DFT results

compound, symmetry, theory, ΔEf [eV/atom]
Ir2WTiO8, Pm, PW91, -1.7